First-principles data

crystal; symmetry; method; remark; energy of mixing from GaGeTe and GaGeS in the R-3m structure [meV/atom]
monoclinic ordered GaGeTe0.25S0.75; Pm; HSE06+D3(BJ); doubtful: it includes the strain energy of another functional's geometry; 10.30